Calculated properties

a-SiO2, 1.4 free OH per square nanometre, ligand transfer O* + SOF2 → O-SOF* + F*, which hands F to a top Si atom (originally bonded to 4 O), 1.45 nm² slab cell by r2SCAN+rVV10 (remark: one patch of a glass that a learned potential made; the site is in a strained three-membered ring; the surface is metastable, as it has a lower form) → Bader charge of the reacting Si atom at the transition state 3.34 e, Bader charge of the reacting O atom at the transition state -1.54 e, Bader charge of the reacting S atom at the transition state 2.45 e, Bader charge of the reacting F atom at the transition state -0.72 e